Simulation summary

Within r²SCAN, PtSc6O12 [R-3] is found to have a platinum site moment of 0.58 Bohr magnetons.
monoclinic PaK3F7 [No. 8] was studied in r²SCAN, where its protactinium site moment equals 0.78 Bohr magnetons.
orthorhombic Fe2CrC [No. 62] was studied in r²SCAN, where its chromium site moment equals -1.93 Bohr magnetons and its iron site moment equals 2.10 Bohr magnetons.
orthorhombic PdMn3P2 [No. 26] was studied in r²SCAN, where its palladium site moment equals 0.10 Bohr magnetons.